Computed values

Formula; Space group; System; Theory; Result; experiment
hexagonal Ru9Pt; P-6m2; -1.5% biaxial strain parallel to (10-10); PBE; electronic density of states near the Fermi level (within about 0.2 eV) 0.839 states/eV per atom; -
hcp Sc; P63/mmc; -; revPBE; "electronic density of states near the Fermi level (within about 0.2 eV) 1.914 states/eV per atom; mean Fermi speed 2.433 10⁵ m/s"; -
TiGePTe2; -; sheet, -2% biaxial strain in its plane; PBEsol+SOC; electronic density of states near the Fermi level (within about 0.2 eV) 0.500 states/eV per atom; -
fluorite PrO2; -; under 12 GPa pressure; r2SCAN; "electronic density of states near the Fermi level (within about 0.2 eV) 1.510 states/eV per atom; mean Fermi speed 0.915 10⁵ m/s; DOS spin polarization near E_F 100 %; largest on-site spin moment 1.194 μB"; PrO2 (Fm-3m) at ambient pressure: ordered moment = 0.6 μB (for Pr, low temperature, approximate value)
tetragonal TiTaNbC3; I4mm; -; PBEsol; "electronic density of states near the Fermi level (within about 0.2 eV) 0.326 states/eV per atom; directionally averaged bare plasma frequency 6.463 eV; ħω_p,ab 6.446 eV; intraband plasma frequency ω_p (E ∥ c) 6.497 eV; direction-averaged resistivity scaling figure of merit (ρ_0λ) 8.745 10⁻¹⁶ Ω m²; (ρλ)_ab 8.858 10⁻¹⁶ Ω m²"; -
hexagonal Pd2Si; P63/mmc; under 4.5 GPa pressure; SCAN; electronic density of states near the Fermi level (within about 0.2 eV) 0.420 states/eV per atom; -
InAgB2C2; P-3m1; -; PBE; electronic density of states near the Fermi level (within about 0.2 eV) 0.176 states/eV per atom; -
hexagonal V2W3N5; P-6m2; -; PBE; electronic density of states near the Fermi level (within about 0.2 eV) 0.382 states/eV per atom; -
trigonal Sn2SiGe3; P3m1; -1% biaxial strain parallel to (0001); PBEsol; "electronic density of states near the Fermi level (within about 0.2 eV) 0.059 states/eV per atom; elastic strain energy 2.435 meV atom⁻¹; average in-plane stress (σ_xx + σ_yy)/2 (tensile > 0) -1.400 GPa"; -
PdCoNi6; P4/mmm; -; WC; "electronic density of states near the Fermi level (within about 0.2 eV) 1.355 states/eV per atom; DOS spin polarization near E_F -73.87 %; largest on-site spin moment 1.803 μB"; -
monoclinic Pd3Co3Si2Ge; Pm; -; PBEsol; "electronic density of states near the Fermi level (within about 0.2 eV) 0.800 states/eV per atom; DOS spin polarization near E_F -45.03 %; largest on-site spin moment 1.053 μB"; -
trigonal LiFeS2; P-3m1; -; PBE; "electronic density of states near the Fermi level (within about 0.2 eV) 0.920 states/eV per atom; mean Fermi speed 1.110 10⁵ m/s; DOS spin polarization near E_F -99.35 %; largest on-site spin moment 0.943 μB"; -